Formula; Space group; Case; Theory; Remark; Effective mass of electrons [mₑ]; experiment
SnHf2Ba3O9; P-3m1, trigonal; -; PBEsol; -; 0.70; -
Zn2SnMgO4; P-42m, tetragonal; pressure: 12 GPa; GLLB-SC; doubtful; 0.61; -
SiO2; P6422; -; AM05; -; 0.53; SiO2 (amorphous): electron mass 0.5 m_e (film, tunnelling effective mass, thermally grown thin oxide, Fowler-Nordheim tunnelling)
Mo2SSe3; P-3m1, trigonal; (0001) plane strained biaxially by +1.5%; LDA; doubtful; 0.66; -